Simulation summary

trigonal Eu2H3Cl (space group No. 164) was studied in r2SCAN shifted to the HSE06 gap, where its zero-frequency electronic refractive index equals 2.38, its clamped-ion dielectric permittivity ε(∞) equals 5.67, its optical constant n at 589 nm equals 2.71, its Δn (long-wavelength limit) equals 0.193, its birefringence at a wavelength of 589 nm equals 0.150 and its direct absorption onset at α = 1 μm⁻¹ equals 1.62 eV.
Within DFT (r2SCAN), orthorhombic Ni5In (space group No. 65) is found to have a saturation magnetisation μ_0M_s of 0.40 T and a spin polarization at the Fermi level of -64 %.